Simulation summary

Compound; Case; Method; Remark; Post-reaction bond distance R(La-O) of the newly formed bond [Å]
a-SiO₂ (4.1 OH/nm²); "reaction O-H* + O-La(C5H5)2* → (O)2La(C5H5)* + CpH (later ligand exchange; following O-H* + LaCp3 → O-La(C5H5)2* + CpH; the grafted La is bonded to one O and two OH of the surface), periodic cell with a 1.45 nm² cross section"; r2SCAN+rVV10; one patch of a glass that a learned potential made; 2.22